DFT results

- MgIrRuCoC [#47], 3/3 superlattice: GGA-PBEsol mean distance from Ir to its 2 nearest neighbours 2.021 Å